DFT results

Formula  Space group  System  Functional  Remark  Result
CdAg$_3$  Pm$\bar{3}$m  -  MACE-MPA-0 (machine-learned potential)  -  shear modulus (Hill average) 22.48 GPa; Young's modulus (Hill average) 61.18 GPa; elastic constant C11 86.99 GPa; elastic constant C12 66.47 GPa; elastic constant C44 37.72 GPa; Poisson's ratio (Hill average) 0.361
HfRh$_6$Sn  P4/mmm  -  HSE06  doubtful: it includes the strain energy of another functional's geometry  formation energy -0.71 eV per atom
Nb$_3$Ga$_4$  Immm  -  PET-MAD-S 1.6 (machine-learned potential)  -  volume 16.4 Å³ per atom
Fe7InN2  P4/mmm  -  SOGGA  -  magnetic moment 1.24 μB per atom
C$_4$H$_{10}$  P2$_1$/c  at 1 GPa  r2SCAN+D3(BJ)  doubtful  electron effective mass 1.75 electron masses
Cr$_2$TiW$_2$N$_5$  P3m1  +2% biaxial strain in the (0001) plane  PET-OMat-S (machine-learned potential)  -  volume 9.9 Å³ per atom
Lu2Si2O7  C2/m  -  PBEsol  -  hole mass (harmonic mean over directions) 2.732 m_e
ordered Cd$_{0.25}$Zn$_{0.75}$Te  I$\bar{4}$2m  -  HSE06  -  formation energy -0.60 eV per atom
Mg2Cd2ZnS5  P1  P1 order with 60% unlike pairs  PET-OMAD-S+D3(BJ) (machine-learned potential)  -  shear modulus (Hill average) 18.31 GPa; Young's modulus (Hill average) 50.22 GPa; highest zone-centre vibration of the computed cell 371.3 cm⁻¹; energy relative to the Cm order -1.919 meV/atom; Poisson's ratio (Hill average) 0.372; longitudinal speed of sound in a polycrystal 4.878 km/s
Ta$_2$W$_3$Ni  C2  at 8 GPa  r2SCAN  -  density of states within about 0.2 eV of the Fermi level 0.861 states/eV per atom
MnTiF$_6$  P$\bar{1}$  -3% biaxial strain in the (010) plane, other dimensions held  PBEsol+DMFT  -  largest lasting moment of a d shell in the paramagnet 4.890 μB; largest instantaneous moment of a d shell 4.900 μB
Ti$_3$SiC$_4$  P$\bar{6}$m2  -  RPA@r2SCAN  -  formation energy 0.27 eV per atom
Ba2CuO3  Immm  +3.6% biaxial strain in the (001) plane  r2SCAN  -  lattice constant a 3.934 Å; lattice constant b 4.264 Å; lattice constant c 12.74 Å; density 5.999 g/cm³; mean distance to the nearest neighbour 2.179 Å; shortest distance from O to its first shell of neighbours 1.895 Å
Ti3VC3N  R3m  -  r2SCAN  -  volume 9.6 Å³ per atom
HfVSb  I4/mmm  -  BEEF-vdW  -  volume 19.4 Å³ per atom
Ni3Cu7  Cm  -  PBEsol  -  formation energy 0.02 eV per atom